Calculated properties

* In3Y5 [No. 65]: r2SCAN nearest neighbours (Y–In) 3.14 Å, nearest neighbours (Y–Y) 3.37 Å
* Al4Co3Zn [No. 123]: r2SCAN nearest neighbours (Co–Al) 2.42 Å, nearest neighbours (Zn–Al) 2.68 Å
* ScZn2Ga [Cmcm]: r2SCAN nearest neighbours (Zn–Zn) 2.39 Å, nearest neighbours (Zn–Ga) 2.44 Å, nearest neighbours (Sc–Ga) 2.89 Å
* La3In2Al4 [C2/m]: r2SCAN nearest neighbours (Al–Al) 2.54 Å, nearest neighbours (In–Al) 2.66 Å, nearest neighbours (La–Al) 3.41 Å
* CLa2P [No. 1]: r2SCAN nearest neighbours (C–C) 1.36 Å, nearest neighbours (La–C) 2.54 Å, nearest neighbours (La–P) 2.90 Å
* KScSe4Si [No. 11]: r²SCAN+rVV10 nearest neighbours (Si–Se) 2.23 Å, nearest neighbours (Sc–Se) 2.68 Å, nearest neighbours (K–Se) 3.15 Å
* ordered La4Sb2.5As0.5 [No. 82]: r²SCAN+rVV10 nearest neighbours (La–As) 3.06 Å, nearest neighbours (La–Sb) 3.20 Å
* La3Pd3Al8 [Immm]: r2SCAN nearest neighbours (Pd–Al) 2.55 Å, nearest neighbours (La–Pd) 3.20 Å, nearest neighbours (La–Al) 3.22 Å
* Ag8In3Y [No. 156]: r2SCAN nearest neighbours (Ag–Ag) 2.72 Å, nearest neighbours (Ag–In) 3.17 Å, nearest neighbours (Y–Ag) 3.23 Å
* C15H16N5O3 [No. 2]: r²SCAN+rVV10 nearest neighbours (H–O) 0.98 Å, nearest neighbours (C–H) 1.08 Å, nearest neighbours (C–O) 1.22 Å, nearest neighbours (C–N) 1.33 Å, nearest neighbours (N–N) 1.35 Å
* KSrScSi2O7 [P21/c]: r2SCAN nearest neighbours (Si–O) 1.61 Å, nearest neighbours (Sc–O) 2.06 Å, nearest neighbours (Sr–O) 2.59 Å, nearest neighbours (K–O) 2.64 Å
* Sc4CuZnAl2 [R-3m]: r2SCAN nearest neighbours (Sc–Cu) 2.85 Å, nearest neighbours (Sc–Al) 2.88 Å, nearest neighbours (Sc–Zn) 2.91 Å